First-principles data

Within GGA-PBE, ordered AlP0.25As0.5Sb0.25 (Pmm2) is found to have a direction-averaged hole mass mh (harmonic mean) of 0.354 mₑ, a G_Hill of 38.10 GPa, an E_Hill of 95.63 GPa, a highest zone-center phonon frequency of the computed cell of 403.1 cm-1, a polycrystalline Poisson's ratio ν (Hill average) of 0.255 and a Vickers hardness (empirical model) of 5.754 GPa.
Hf4O20STe3 (Pm) was studied in GGA-PBE (remark: doubtful), where its direction-averaged hole mass mh (harmonic mean) equals 1.910 mₑ.
Within GGA-PBEsol, YSc2In3N6 (C2/m) (remark: doubtful) is found to have a direction-averaged hole mass mh (harmonic mean) of 0.666 mₑ.
Within GGA-PBE, Ga3LiNa2S3Se3 (P31m) (remark: doubtful) is found to have a direction-averaged hole mass mh (harmonic mean) of 0.543 mₑ.
ordered BeZn0.5Cd0.5O2 (Pm) was studied in LDA (remark: doubtful), where its direction-averaged hole mass mh (harmonic mean) equals 1.002 mₑ.
A 2D sheet of In6SSe5 (Cm) (2 layers) was studied in r2SCAN+D3(BJ), where its direction-averaged hole mass mh (harmonic mean) equals 3.675 mₑ.
Within BLYP, Al6SbAs4P (Cm) is found to have a direction-averaged hole mass mh (harmonic mean) of 0.310 mₑ.
NaKHCl (I-4m2) was studied in GGA-PBE, where its direction-averaged hole mass mh (harmonic mean) equals 4.845 mₑ and its highest zone-center phonon frequency of the computed cell equals 847.0 cm-1.
ordered Li2GeSe2.5S0.5 (P1) was studied in AM05 (remark: doubtful), where its direction-averaged hole mass mh (harmonic mean) equals 0.652 mₑ.
Within GGA-PBEsol, Cd9HgS12Zn2 (Cm) is found to have a direction-averaged hole mass mh (harmonic mean) of 0.312 mₑ and an enthalpy of mixing ΔH_mix from the Cm end members Cd3ZnS4 and Cd3HgS4 of -2.763 meV per atom.
Ba2SrSn3O9 (P-3m1) was studied in GGA-PBE (remark: doubtful), where its direction-averaged hole mass mh (harmonic mean) equals 1.009 mₑ.
Al2K2O6Zr (R-3m) was studied in r²SCAN (remark: doubtful), where its direction-averaged hole mass mh (harmonic mean) equals 1.771 mₑ.